DFT results

AgAl4Pd3Sr2 (space group P-4m2) | r²SCAN | unscreened plasma energy of free electrons: 4.83 eV | least unscreened plasma energy over polarisations: 3.93 eV | lowest plasmon: 11.30 eV | plasmonic quality −ε1/ε2 at 633 nm: 1.0 | sunlight absorbed by an opaque piece: 26 % | daylight through a 10 nm film: 38 %
Au2MgRh (space group P4/mmm) | r²SCAN | unscreened plasma energy of free electrons: 5.40 eV | plasmonic quality −ε1/ε2 at 633 nm: 0.17 | sunlight absorbed by an opaque piece: 36 % | daylight through a 10 nm film: 26 % | width of hyperbolic range: 0.00 eV | mean interband ε2 from 800 to 2500 nm: 32
Nb2Ni2Ru (space group P4/mbm) | r²SCAN | unscreened plasma energy of free electrons: 3.49 eV | least unscreened plasma energy over polarisations: 2.93 eV | lowest plasmon: 14.32 eV | sunlight absorbed by an opaque piece: 40 % | daylight through a 10 nm film: 12 % | width of hyperbolic range: 0.00 eV
Al2LaRh2 (space group I4/mmm) | r²SCAN | unscreened plasma energy of free electrons: 4.96 eV | least unscreened plasma energy over polarisations: 4.18 eV | lowest plasmon: 14.22 eV | plasmonic quality −ε1/ε2 at 633 nm: 0.06 | sunlight absorbed by an opaque piece: 36 % | daylight through a 10 nm film: 24 %